Calculated properties

| crystal | symmetry | system | theory | result |
|---|---|---|---|---|
| TlScO3 | Ibca, no. 73 | compare: mixture | LDA | LDA equilibrium volume 12.91 Å^3/atom; E_f (LDA) -2.367 eV/atom |
| Na2InGaGe4N8 | P-4, no. 81 | - | G0W0 from r²SCAN | computed G₀W₀ quasiparticle band gap 2.97 eV |
| wolframite InTaO4 | P2/c, no. 13 | - | HSE06 | formation enthalpy -2.45 eV/atom |
| CsHf3N4 | P63/mmc, no. 194 | - | a learned potential, on slabs that it relaxed and DFT didn't | ⟨γ⟩_Wulff (MLIP-relaxed slabs, not DFT-relaxed) 0.51 J m⁻²; surface area share of the dominant form in the equilibrium morphology (slabs relaxed by ML potential, not DFT) 79 %; Wulff shape flatness (MLIP-relaxed slabs, no DFT relaxation) 7.12; elongation of the Wulff polyhedron based on surface slabs relaxed by a machine-learned force field instead of DFT 1; sphericity of the equilibrium crystal shape from slabs relaxed with a machine-learning potential rather than DFT 0.53 |